Q: What does r²SCAN give for face-centered cubic Ir (+3.6% uniaxial deformation along [001], cell otherwise fixed)?
A: The in-plane ρλ product is 3.936 10⁻¹⁶ Ω m², the product of resistivity and electron mean free path along the c direction is 3.647 10⁻¹⁶ Ω m², the energy relative to the unstrained structure is 34.09 meV/atom and the stress along the uniaxial loading direction (positive for tension) is 20.45 GPa.

Task: estimate the PBEsol result for TiMoC (space group I41md).
Answer: in-plane ρλ product 12.31 10⁻¹⁶ Ω m², product of resistivity and electron mean free path along the c direction 17.94 10⁻¹⁶ Ω m², Voigt-Reuss-Hill Poisson ratio ν<sub>VRH</sub> 0.325, longitudinal wave velocity of the polycrystalline aggregate 6.853 km/s, transverse wave speed c<sub>T</sub> in a polycrystalline solid 3.492 km/s and Debye temperature Θ<sub>D</sub> from the average sound velocity 500.5 K

Task: estimate the PBEsol result for hcp Sc (space group P6<sub>3</sub>/mmc, No. 194).
Answer: in-plane ρλ product 13.60 10⁻¹⁶ Ω m² and product of resistivity and electron mean free path along the c direction 5.057 10⁻¹⁶ Ω m²

Task: estimate the PBEsol result for Pd (space group Fm-3m, No. 225) ((001) biaxial strain, ε<sub>∥</sub> = +2.25%, ε<sub>⊥</sub> = 0).
Answer: in-plane ρλ product 4.142 10⁻¹⁶ Ω m², product of resistivity and electron mean free path along the c direction 4.191 10⁻¹⁶ Ω m², energy relative to the unstrained structure 18.82 meV/atom and average of the two in-plane principal stresses (tension taken as positive) 8.436 GPa

Task: estimate the r²SCAN result for alpha-Ti (space group P6<sub>3</sub>/mmc, No. 194).
Answer: in-plane ρλ product 13.08 10⁻¹⁶ Ω m² and product of resistivity and electron mean free path along the c direction 10.46 10⁻¹⁶ Ω m²

Q: What does PBEsol give for rocksalt NZr (under biaxial strain of -1% in the (001) plane)?
A: The in-plane ρλ product is 6.488 10⁻¹⁶ Ω m², the product of resistivity and electron mean free path along the c direction is 6.643 10⁻¹⁶ Ω m², the energy relative to the unstrained structure is 4.883 meV/atom and the average of the two in-plane principal stresses (tension taken as positive) is -6.897 GPa.

Task: estimate the PBEsol result for β-Sn (space group I4<sub>1</sub>/amd, No. 141) (pressure: 2 GPa).
Answer: in-plane ρλ product 7.658 10⁻¹⁶ Ω m² and product of resistivity and electron mean free path along the c direction 9.034 10⁻¹⁶ Ω m²

Q: What does optB88-vdW give for gamma-AlTi (space group P4/mmm, No. 123) (under biaxial strain of -3% in the (001) plane)?
A: The in-plane ρλ product is 7.801 10⁻¹⁶ Ω m², the product of resistivity and electron mean free path along the c direction is 9.150 10⁻¹⁶ Ω m² and the average of the two in-plane principal stresses (tension taken as positive) is -5.595 GPa.

Task: estimate the PBEsol result for NiAs-type CuSn (-1% uniaxial deformation along [0001]).
Answer: in-plane ρλ product 8.471 10⁻¹⁶ Ω m², product of resistivity and electron mean free path along the c direction 9.991 10⁻¹⁶ Ω m², energy relative to the unstrained structure 0.846 meV/atom and stress along the uniaxial loading direction (positive for tension) -1.424 GPa

Q: What does r²SCAN give for N<sub>2</sub>RuV (space group P-6m2, No. 187)?
A: The in-plane ρλ product is 7.702 10⁻¹⁶ Ω m² and the product of resistivity and electron mean free path along the c direction is 6.463 10⁻¹⁶ Ω m².

Q: What does PBEsol give for InPd<sub>2</sub>Sb (space group P-6m2, No. 187) (same cell size and shape as InCu<sub>2</sub>Sb)?
A: The in-plane ρλ product is 7.231 10⁻¹⁶ Ω m² and the product of resistivity and electron mean free path along the c direction is 18.18 10⁻¹⁶ Ω m².

Q: What does r²SCAN give for tetragonal CsO<sub>2</sub>?
A: The in-plane ρλ product is 23.57 10⁻¹⁶ Ω m² and the product of resistivity and electron mean free path along the c direction is 8.195 10⁻¹⁶ Ω m².